Simulation summary

* Cu$_2$SiTe$_4$ (space group P-42m), aluminum substituting for copper (AlCu), on 1 of 8 sublattice sites: HSE06 (remark: doubtful: the cells may differ in a second way, such as a distortion that only some of them made, so their differences needn't come from the stated change) substitution energy -1.79 eV
* Ti$_3$CrCN$_3$ (space group R3m), tin substituting for titanium (SnTi) (site 1 of 3), 8.33% Sn doping: PBEsol lattice constant a 3.005 Å, lattice constant c 28.89 Å, mean distance from the doped site to its 6 nearest neighbours 2.185 Å, change in volume per atom 2.156 %
* Mg$_4$La$_2$RhAg (space group Amm2), neutral silver interstitial (Ag$_\text{i}$), 32-atom supercell: PBEsol (remark: doubtful: a label or description may not fit the structure that was computed) density of states within about 0.4 eV of the Fermi level 0.583 states/eV per atom
* GaNbO$_4$(110) (space group I4$_1$md), 9.3 Å slab: r2SCAN+rVV10 ionization energy 8.22 eV
* CuAl3As2Se2 (space group P-4m2), Sn substituting for Al (next to 2 As and 2 Se), 1 in 12: HSE06 theoretical widest gap near the Fermi level 0.781 eV, theoretical gap between filled and empty levels 0.000 eV
* ordered Al$_{0.125}$In$_{0.625}$Ga$_{0.25}$Te$_{0.5}$Se$_{0.5}$ (space group Pm): rev-vdW-DF2 formation energy -0.38 eV per atom
* TiCuAl6 (space group Cmmm), neutral C interstitial, 32-atom cell, from the pure elements: BEEF-vdW (remark: doubtful: it includes the strain energy of another functional's geometry) formation energy 1.95 eV
* SrSe2 (space group C2/c), neutral Sr interstitial, 24-atom cell, Se-rich: HSE06 (remark: doubtful: it includes the strain energy of another functional's geometry) formation energy 3.90 eV